Calculated properties

(001)-oriented perovskite yttrium orthoscandate surface, 8.1 Å slab / r²SCAN+D3(BJ) / ionisation energy 6.08 eV
Ni₃In (P6₃/mmc, hexagonal), Co_Ni center, 1 in every 18 substituted / DFT-PBEsol / unit-cell parameter a 5.266 Å / unit cell dimension c 4.168 Å / avg. dopant–NN distance (12 neighbors) 2.594 Å / relative change in volume per atom 0.072 %
Sr₂CaMg₃, film, in (110) orientation,, roughly 9 angstroms thick, using the ordered phase's crystallographic axes, outermost calcium atoms replaced by yttrium / DFT-HSE06 / N(E) within ~0.2 eV of EF 0.951 states/eV per atom
scandium sesquitelluride (R3̄, rhombohedral) / DFT-HSE06 / calculated band-gap energy 0.98 eV